Computed values

- manganese titanium chloride (MnTiCl₆) (R-3), sheared by +3.38% between the [11-20] and [0001] axes: PBEsol+DMFT largest lasting moment of a d shell in the paramagnet 4.849 μB, largest instantaneous moment of a d shell 4.865 μB